First-principles data

orthorhombic La-Zn-Ga compound La2ZnGa3 (space group Fmmm)
functional: r²SCAN
resistivity–mean free path product along the worst axis: 32.6 ×10⁻¹⁶ Ω m²
spin polarization P of the electric current: 18 %

rhombohedral Cu-Au-Zn compound CuAu3Zn4 (space group R-3m)
functional: r²SCAN
Cu 3d electron count per atom (filled states): 9.8
normalized first moment of the occupied Cu 3d projected density of states about E_F: -3.13 eV
Au 5d electron count per atom (filled states): 9.8
normalized first moment of the occupied Au 5d projected density of states about E_F: -5.30 eV
Zn 3d electron count per atom (filled states): 10
normalized first moment of the occupied Zn 3d projected density of states about E_F: -7.91 eV

tetragonal V-Pd-Pt compound V2Pd9Pt (space group P4/mmm)
functional: r²SCAN
remark: metallic, and in good metals electrons carry most of the heat
ratio of bulk modulus to shear modulus: 2.64
longitudinal sound velocity: 4.93 km/s
shear wave velocity: 2.47 km/s
average speed of sound: 2.77 km/s
T_D: 337 K
minimum lattice thermal conductivity κ_min: 0.92 W m⁻¹ K⁻¹

trigonal PdNaIO6 (space group P-31c)
functional: HSE06
calculated direct gap E_g^dir: 3.45 eV
calculated band-gap energy (incl. SOC): 3.43 eV
calculated minimum direct band gap with spin-orbit coupling: 3.43 eV